Formula; Symmetry; Case; Theory; Remark; Result
PdCu; #59; on the lattice of PdAg; r2SCAN; doubtful: the average over energy may be far from the value at the Fermi level itself, and can even change the other way; DOS near EF (about ±0.2 eV) 0.570 states/eV per atom
MnPdPtO6; P-31c; spins alternating (0001) planes; PBEsol+SOC; -; "largest on-site spin moment 2.746 Bohr magnetons; magnitude of the largest atomic orbital magnetic moment 0.021 Bohr magnetons"
Al8As7Sb; I-42m; -; PBEsol; -; formation enthalpy -0.4 eV per atom
Hf2IrSi2; C2/m; -; MACE-MPA-0 (machine-learned potential); -; min. optical phonon freq. at Γ (imag. as negative) 73.75 1/cm
Ba2UP2O10; #12; -; HSE06; -; computed band gap 4.4 eV
Ti8Ge; #139; +2% uniaxial strain along [110], other dimensions held; r2SCAN; -; "DOS near EF (about ±0.2 eV) 1.162 states/eV per atom; energy relative to the unstrained structure 2.914 meV atom⁻¹; uniaxial stress (tension positive) 3.003 GPa"
Ta5Mn3; #123; +1.5% uniaxial strain along [001]; PBEsol; -; computed band gap 0.0 eV
Ni5Al6; #71; -; r2SCAN; -; bulk elastic modulus 158 GPa